DFT results

Compound & Symmetry & Case & Method & Remark & Result \\
\hline
orthorhombic lutetium nickelate & - & - & r2SCAN & - & shear modulus 93 GPa; Young's modulus 243 GPa \\
Y3InTe2 & Immm & - & r2SCAN+rVV10 & - & density 6.02 g/cm³; energy above competing phases 20 meV/atom; cohesive energy 4.72 eV/atom; states at Fermi level 0.22 per eV per atom \\
YPt4In4(11-20) surface & P6_3/mmc & - & r2SCAN & - & work function 4.34 eV \\
Y3Zn7Ga4 & C2/m & F interstitial & r2SCAN & - & binding energy of one added F atom 3.27 eV; volume that one added F atom takes up 11.1 Å³; change of the cell's net moment with one F atom added 0.00 μB \\
Li5Mn6O12 & P1 & - & r2SCAN+U & - & volume 9.6 Å³/atom \\
MgHg2Se3 & Imm2 & - & G₀W₀@r2SCAN (with r2SCAN's spin-orbit coupling added) & - & calculated least direct gap by G0W0 with spin-orbit coupling 0.96 eV; calculated excess of the least direct gap over the band gap by G0W0 with spin-orbit coupling 0.00 eV \\
La5Ge4 & Pnma & - & r2SCAN+rVV10 & - & density 6.37 g/cm³; energy above competing phases 13 meV/atom; cohesive energy 5.12 eV/atom; states at Fermi level 0.31 per eV per atom \\
Fe5Ni3 & P4/mmm & - & r2SCAN & - & mean surface energy of the equilibrium shape 2.45 J/m²; share of the equilibrium shape on its main form of face 42 %; flatness of the equilibrium shape 1; elongation of the equilibrium shape 1; sphericity of the equilibrium shape 0.95; formation energy of a 5 nm particle 0.155 eV per atom \\
In2SnS(1 1 0) surface & I-42d & - & r2SCAN+rVV10 & - & surface energy 0.50 J/m2 \\
NaSr5Ge5N2 & Pmmn & - & r2SCAN & - & volume 24.9 Å³/atom \\
Ag2SnSe3 & Cc & (001) surface & r2SCAN+rVV10 & may be polar & surface energy 0.51 J/m2 \\
MnCoSi2 & P2_1 & - & r2SCAN & - & bulk modulus 206 GPa \\